| crystal | symmetry | case | functional | remark | result |
|---|---|---|---|---|---|
| Mg2YGa4 | C2/c, no. 15 | (0 0 1) slab, t_film = 14.4 Å | PBEsol | - | surface energy per unit area 1.00 J/m² |
| ordered GaTe0.125Se0.625S0.25 | P1, no. 1 | V_Ga^0 center (site 3 of 8), simulation box of 32 atoms | HSE06+D3(BJ) | doubtful | computed widest DOS gap near the Fermi level EF 1.221 eV; net spin magnetisation per cell 0.500 Bohr magnetons; maximum atom-resolved spin moment 0.185 Bohr magnetons |
| NaAgIn2Te4 | I-42m, no. 121 | Hg_In center, substituted fraction x = 1/8 | SOGGA11 | doubtful: it includes the strain energy of another functional's geometry | substitution energy E_sub 1.12 eV |
| Zr3Se2 | I4/mmm, no. 139 | - | PBEsol | - | compression modulus 75 GPa |
| ScCrAs2 | R-3m | (11-20) surface, 5.6 Å film | SevenNet-l3i5 (machine-learned potential) | - | surface energy per unit area 1.02 J/m² |
| BaBi2O6 | Fddd | - | MACE-MPA-0 (machine-learned potential) | without LO-TO splitting | highest phonon wavenumber at q = 0 (without LO–TO splitting) 570 cm⁻¹ |
| ordered In0.75Ga0.25P0.5As0.5 | R3m, no. 160 | Se_P center (site 1 of 4), substituted fraction x = 1/12 | PET-OMAD-S (machine-learned potential) | - | substitution energy E_sub -0.45 eV |
| Ac2SiBr2 | P-3m1, no. 164 | - | rev-vdW-DF2 | - | me* 0.29 m_0 |